First-principles data

cubic Y2O3 (Ia-3, No. 206), F_{O} defect, charge +1, atom: Y with 5 O at 2.19 to 2.31 Å and 1 F at 2.39 Å, 2.4 Å from the defect
functional: PBEsol ΔSCF on r2SCAN geometries
remark: such values missed their lab check, which had only other elements
Y 3d core-level shift relative to the same site in the perfect crystal: 0.55 eV
Y 3d core-level binding energy shift relative to the average over Y sites in the perfect crystal: 0.53 eV

amorphous Y2O3 on amorphous SiO2, Y atom (bonded to 6 O at 2.17 to 2.42 Å; 5.1 Å into the amorphous Y2O3 from the interface) in a stack
functional: PBEsol ΔSCF on HSE06 geometries
remark: atoms' shifts narrowly missed their lab check; one small model of the interface
Y 3d XPS peak shift towards higher binding energy from the average position inside the amorphous Y2O3: 0.02 eV
initial-state contribution to the Y 3d core-level shift relative to the mean line inside the amorphous Y2O3: 0.04 eV
final-state (relaxation) component of the Y 3d chemical shift referenced to the mean peak position inside the amorphous Y2O3: -0.02 eV